Simulation summary

## Sc₃Hf₂ [C2/c]
r2SCAN results
average Sc Bader charge: 1.08 e
average Hf Bader charge: -1.62 e

## YPdCu [P6̄m2]
r2SCAN results
average Y Bader charge: 1.76 e
average Pd Bader charge: -1.23 e
average Cu Bader charge: -0.53 e

## CaLu2 [Fd-3m]
r2SCAN results
average Ca Bader charge: 1.30 e
average Lu Bader charge: -0.63 e

## Cu₂Ag₂Au₅ [C2/m]
r2SCAN results
average Cu Bader charge: 0.37 e
average Ag Bader charge: 0.18 e
average Au Bader charge: -0.22 e